Simulation summary

We ran r²SCAN on V_O + F near the interface of a-ZrO₂ on a-SiO₂ (0.3 Å into the amorphous ZrO2 from interface 1) (remark: one site in one model; not checked against measurements) and found that its Eb(F) referenced to F interstitial 4.9 Å inside a-SiO₂, bound > 0, EF = EC of a-ZrO₂ is 0.62 eV.